When monoclinic Cl4Sn [P2/c, #13] is calculated with LDA, the calculated band gap is 2.23 eV.
We ran LDA (VWN) on cubic BaZrO3 [Pm-3m] and found that its calculated band gap is 3.06 eV. Experiment gives BaZrO3 (Pm-3m) a band gap of 5.3 eV (cubic perovskite).
We ran PBE on a sheet of WSSe (two layers, turned 180°, S over W) and found that its calculated band gap is 0.99 eV.
We ran GFN1-xTB (tight binding) on orthorhombic NbSSe3W [Pmm2, #25] and found that its calculated band gap is 0.00 eV.
We ran PBEsol on monoclinic CHf2N3Zr2 [C2/m, #12] (superlattice period 2 + 2) and found that its calculated band gap is 0.00 eV.
When CoRhNi2Cu2 [P3m1] (1 + 1 superlattice) is calculated with LDA, the calculated band gap is 0.00 eV.
We ran HSE06 on a sheet of MoS2 and found that its calculated band gap is 2.29 eV.
We ran GW (G0W0@PBE) on trigonal GeS2Se2Sn [P3m1, #156] (superlattice period 1 + 1) and found that its calculated band gap is 0.66 eV.
We ran LDA on rhombohedral Bi3Sn3Th2 [R-3m, #166] (superlattice period 1 + 1) and found that its calculated band gap is 0.00 eV.
We ran PBE+D3(BJ) on a 2D sheet of SeTeW and found that its calculated band gap is 1.43 eV.
We ran GW (G0W0@PBE) on orthorhombic AlInN2 [Pmn2_1, #31] and found that its calculated band gap is 1.85 eV. Experimentally, Al0.5In0.5N (alloy, wurtzite, P63mc) has an optical gap of 2.56 eV (film, sputtered on sapphire, degenerate n-type 10^20-10^21 cm-3, Burstein-Moss shifted).
When a 2D sheet of BiInSeTe2 (parallel bilayer, Te-on-Se stacking) is calculated with PBE+D3(BJ), the calculated band gap is 0.37 eV.